First-principles data

an isolated pair of neutral Nb and I atoms, lowest electronic state found, classical scattering by the repulsive part of the potential, I striking Nb at rest, by laboratory energy; scalar-relativistic r2SCAN (remark: not checked against measurements); nuclear stopping cross section at 237 eV 662 eV Å²; nuclear stopping cross section at 710 eV 1230 eV Å²; nuclear stopping cross section at 2366 eV 2220 eV Å²; nuclear stopping cross section at 7098 eV 3580 eV Å²
neutral Br atom interacting with a neutral Ba atom in vacuum, lowest-energy electronic solution found, classical scattering integral over the repulsive part of the pair potential, Ba impact on Br at rest, energy as E_lab; scalar-relativistic r2SCAN (remark: not checked against measurements); nuclear stopping cross section at 272 eV 721 eV Å²; nuclear stopping cross section at 816 eV 1310 eV Å²; nuclear stopping cross section at 2719 eV 2320 eV Å²; nuclear stopping cross section at 8156 eV 3650 eV Å²
neutral Sb atom interacting with a neutral La atom in vacuum, lowest-energy electronic solution found, classical scattering integral over the repulsive part of the pair potential, La impact on Sb at rest, energy as E_lab; scalar-relativistic r2SCAN (remark: not checked against measurements); nuclear stopping cross section at 214 eV 666 eV Å²; nuclear stopping cross section at 642 eV 1230 eV Å²; nuclear stopping cross section at 2141 eV 2270 eV Å²; nuclear stopping cross section at 6422 eV 3630 eV Å²
neutral Y atom interacting with a neutral Rh atom in vacuum, lowest-energy electronic solution found, classical scattering integral over the repulsive part of the pair potential, Rh impact on Y at rest, energy as E_lab; scalar-relativistic r2SCAN (remark: not checked against measurements); nuclear stopping cross section at 216 eV 477 eV Å²; nuclear stopping cross section at 647 eV 963 eV Å²; nuclear stopping cross section at 2157 eV 1870 eV Å²; nuclear stopping cross section at 6472 eV 2940 eV Å²
neutral Zn atom interacting with a neutral Sr atom in vacuum, lowest-energy electronic solution found, classical scattering integral over the repulsive part of the pair potential, Zn impact on Sr at rest, energy as E_lab; scalar-relativistic r2SCAN (remark: not checked against measurements); nuclear stopping cross section at 175 eV 349 eV Å²; nuclear stopping cross section at 524 eV 637 eV Å²; nuclear stopping cross section at 1746 eV 1190 eV Å²; nuclear stopping cross section at 5239 eV 1870 eV Å²
neutral Ag atom interacting with a neutral Sn atom in vacuum, lowest-energy electronic solution found, classical scattering integral over the repulsive part of the pair potential, Sn impact on Ag at rest, energy as E_lab; scalar-relativistic r2SCAN (remark: not checked against measurements); nuclear stopping cross section at 210 eV 562 eV Å²; nuclear stopping cross section at 630 eV 1110 eV Å²; nuclear stopping cross section at 2101 eV 2060 eV Å²; nuclear stopping cross section at 6302 eV 3380 eV Å²
neutral Ge atom interacting with a neutral Zr atom in vacuum, lowest-energy electronic solution found, classical scattering integral over the repulsive part of the pair potential, Ge impact on Zr at rest, energy as E_lab; scalar-relativistic r2SCAN (remark: not checked against measurements); nuclear stopping cross section at 180 eV 389 eV Å²; nuclear stopping cross section at 539 eV 715 eV Å²; nuclear stopping cross section at 1796 eV 1280 eV Å²; nuclear stopping cross section at 5389 eV 2060 eV Å²
an isolated pair of neutral Mn and Re atoms, lowest electronic state found, classical scattering by the repulsive part of the potential, Mn striking Re at rest, by laboratory energy; scalar-relativistic r2SCAN (remark: not checked against measurements); nuclear stopping cross section at 130 eV 176 eV Å²; nuclear stopping cross section at 389 eV 354 eV Å²; nuclear stopping cross section at 1295 eV 697 eV Å²; nuclear stopping cross section at 3885 eV 1160 eV Å²